First-principles data

Q: What does Tersoff (force field) give for hexagonal-diamond Ge (P63/mmc) (+2% uniaxial strain along [11-20])?
A: The lowest optical phonon at the zone centre (negative if imaginary) is 108.4 cm⁻¹.

Task: estimate the rev-vdW-DF2 result for dihafnium silicide (Hf2Si) (R-3m) (constrained to the Ti2Si lattice).
Answer: lowest optical phonon at the zone centre (negative if imaginary) 166.8 cm⁻¹

Task: estimate the PET-OMat-S (machine-learned potential) result for Cd2Zn2S3Se (P3m1) (on the lattice of Mg2Zn2S3Se).
Answer: lowest optical phonon at the zone centre (negative if imaginary) 31.19 cm⁻¹

Q: What does MACE-MPA-0 (machine-learned potential) give for Nb3N2O3 (Cmc21) (remark: doubtful: it relaxed to a cell whose proportions differ from the given one's by over 8%)?
A: The lowest optical phonon at the zone centre (negative if imaginary) is 40.85 cm⁻¹.

Q: What does r2SCAN give for Al2NP (P3m1)?
A: The lowest optical phonon at the zone centre (negative if imaginary) is 159.3 cm⁻¹.

Q: What does PET-OMAD-S (machine-learned potential) give for InAlAsSb (R3m) ((0001) in-plane biaxial strain of -3.6%, no out-of-plane cell relaxation)?
A: The lowest optical phonon at the zone centre (negative if imaginary) is 35.06 cm⁻¹.

Experimentally, unstrained PbTiO3 (P4mm) has an electronic permittivity of 7 (300 K). Experimentally, unstrained PbTiO3 (tetragonal, P4mm) has a refractive index of 2.75 (at 589 nm).
Q: What does PBE give for tetragonal PbTiO3 (P4mm) (on the lattice of BaTiO3)?
A: The lowest optical phonon at the zone centre (negative if imaginary) is 77.33 cm⁻¹, the mean electronic relative permittivity is 6.806, the long-wavelength refractive index (mean over directions) is 2.609 and the birefringence (extraordinary less ordinary index) is -0.106.

Q: What does PET-OMat-S (machine-learned potential) give for Lu3Sc5S (P-62m)?
A: The lowest optical phonon at the zone centre (negative if imaginary) is 60.37 cm⁻¹.

Q: What does PBE give for TiRuO4 (P-421m) (-1% axial strain in the [001] direction)?
A: The lowest optical phonon at the zone centre (negative if imaginary) is 108.1 cm⁻¹.

Task: estimate the r2SCAN result for Ga2AlAs3 (P3m1).
Answer: lowest optical phonon at the zone centre (negative if imaginary) 57.63 cm⁻¹

Task: estimate the SevenNet-l3i5 (machine-learned potential) result for Lu3In2As5 (C2/m).
Answer: lowest optical phonon at the zone centre (negative if imaginary) 43.03 cm⁻¹

Task: estimate the PBE+D3(BJ) result for CdI2-type platinum diselenide ((0001) in-plane biaxial strain of -4.5%, no out-of-plane cell relaxation).
Answer: lowest optical phonon at the zone centre (negative if imaginary) 167.3 cm⁻¹

Task: estimate the PBEsol result for half-Heusler MnPtSn (F-43m) (at a pressure of 6 GPa).
Answer: lowest optical phonon at the zone centre (negative if imaginary) 185.7 cm⁻¹

Experimentally, AlN (P63mc) at ambient pressure has an electronic permittivity of 4.6 and a refractive index of 2.2.
Q: What does r2SCAN+D4 give for wurtzite aluminum nitride (P63mc) (at a pressure of 6 GPa)?
A: The lowest optical phonon at the zone centre (negative if imaginary) is 249.9 cm⁻¹, the mean electronic relative permittivity is 4.149, the long-wavelength refractive index (mean over directions) is 2.037 and the birefringence (extraordinary less ordinary index) is 0.048.

Q: What does PBE give for Ba2AgSb (Fm-3m)?
A: The lowest optical phonon at the zone centre (negative if imaginary) is 55.97 cm⁻¹.

Q: What does PBEsol give for Heusler Ni2MnSb?
A: The lowest optical phonon at the zone centre (negative if imaginary) is 131.6 cm⁻¹.